Computed values

With r²SCAN+rVV10, we obtain for a slab model of the orthorhombic Pca21 Hf<sub>0.5</sub>Zr<sub>0.5</sub>O<sub>2</sub> (011) surface (free-standing, 10 cation layers) (P ∥ c, alternating Hf/Zr planes, unpassivated) (remark: this method missed its lab check; it may have no barrier to the lower form; only metastable) a change from the bulk in the spacing between cation layers 7 and 8 (counted from the polarization's positive face) of -4.5 %, a change from the bulk in the spacing between cation layers 8 and 9 (counted from the polarization's positive face) of 10.3 % and a change from the bulk in the spacing between cation layers 9 and 10 (counted from the polarization's positive face) of -16.0 %. With r²SCAN+rVV10, we obtain for a free-standing (011) film of 8 cation layers cut from monoclinic (P21/c) HfO2 (with 3 NH3 taken up on each face per 37 Å² cell) (remark: not checked against measurements; sensitive to the arrangement of H) a change from the bulk in the spacing between cation layers 7 and 8 (counted from the face with the higher vacuum level) of -2.6 %.